{"formula": "Pd2CuIn", "sg": "P4/mmm", "case": "-2% biaxial strain in the (110) plane", "xc": "DFT-r2SCAN", "perpendicular strain ε_⊥ along the (110) normal [%]": 2.186}
{"formula": "PtSSe", "sg": "P3m1", "case": "+3% biaxial strain parallel to (0001)", "xc": "r2SCAN+rVV10", "length of lattice vector a [Å]": 3.748, "unit cell dimension c [Å]": 19.61, "density ρ [g/cm3]": 8.523, "average nearest-neighbor distance ⟨d_NN⟩ [Å]": 2.475, "shortest Pt–X distance (X in the first shell) [Å]": 2.439, "longest Pt bond length in the first coordination shell [Å]": 2.520}
{"formula": "Ba2CuAg3O4", "sg": "C2/m", "case": "+2.4% biaxial strain in the (001) plane", "xc": "DFT-r2SCAN", "longest Ba bond length in the first coordination shell [Å]": 3.040, "perpendicular strain ε_⊥ along the (001) normal [%]": -2.373}
{"formula": "Sr2UCu2S5", "sg": "C2/m", "case": "+3% uniaxial strain along [001], other dimensions held", "xc": "HISS", "magnetization M [μ_B/atom]": 0.20}
{"formula": "Hf2GaC", "sg": "R3m", "xc": "PET-OMAD-S (machine-learned potential)", "arithmetic mean of the Voigt and Reuss shear moduli [GPa]": 82.22, "aggregate Young's modulus Y (VRH) [GPa]": 203.7, "c11 [GPa]": 251.5, "c12 [GPa]": 73.68, "c13 [GPa]": 75.26, "c33 [GPa]": 220.0}
{"formula": "alpha2-trititanium aluminide", "case": "-2.4% biaxial strain parallel to (10-10)", "xc": "DFT-HSE06", "theoretical E_gap [eV]": 0.00, "measured": "unstrained Ti3Al (P63/mmc): band gap 0 eV (metallic, no gap)"}
{"formula": "Sc2Co9Ga", "sg": "P4/mmm", "xc": "BEEF-vdW", "magnetization M [μ_B/atom]": 0.92}
{"formula": "hexagonal tungsten monocarbide", "sg": "P-6m2", "xc": "DFT-PBEsol", "density of states within about 0.2 eV of the Fermi energy [states/eV per atom]": 0.147}
{"formula": "SrGa2As2", "sg": "P63/mmc", "xc": "DFT-PBEsol", "remark": "without LO-TO splitting", "top zone-centre optical mode [cm-1]": 268}
{"formula": "BaSrRhPb", "sg": "R3m", "xc": "DFT-PBEsol", "density of states within about 0.2 eV of the Fermi energy [states/eV per atom]": 1.042}
{"formula": "Hf5Mo2", "sg": "I4/mmm", "xc": "HISS", "theoretical E_gap [eV]": 0.00}
{"formula": "NiTa2O6", "sg": "Cmmm", "xc": "DFT-HSE06", "remark": "not the ground state", "photon energy at which the absorption coefficient reaches 10 μm⁻¹ [eV]": 4.454, "reflectivity at 589 nm [%]": 14.71, "index of refraction at 589 nm": 2.244, "optical constant k at λ = 589 nm": 0.000, "index of refraction at 193 nm": 2.698, "optical constant k at λ = 193 nm": 1.265}